DFT results

Q: What does CCSD(T)//PBE0-D3(BJ) give for the gas-phase reaction SiF(OH)3 → SiF(OH)2 + OH (remark: not checked against measurements)?
A: The bond dissociation enthalpy at 298 K is 578.0 kJ/mol.

Q: What does r²SCAN-D4//PBE0-D3(BJ) give for the gas-phase reaction Nb2I10 → 2 NbI5 (remark: not checked against measurements)?
A: The dissociation enthalpy at 298 K is 39.5 kJ/mol.

Q: What does r²SCAN-D4/SMD//B3LYP-D4 with 12 explicit outer waters give for the aqueous equilibrium [Ag(NH2OH)(H2O)2]⁺ + NH2OH ⇌ [Ag(NH2OH)2(H2O)2]⁺ (ligand, in any protonation state: hydroxylamine) (remark: the same calculation in ωB97M-V/SMD missed its lab check; the method's mean absolute error on like measurements is 1.9 log units)?
A: The log10 of the binding constant at 25 °C is 2.4.

Task: estimate the ωB97M-V//ωB97X-D3(BJ) result for the gas-phase dissociation TiF(OH)2⁺ → TiF(OH)⁺ + OH (remark: not checked against measurements).
Answer: dissociation energy at 0 K 4.30 eV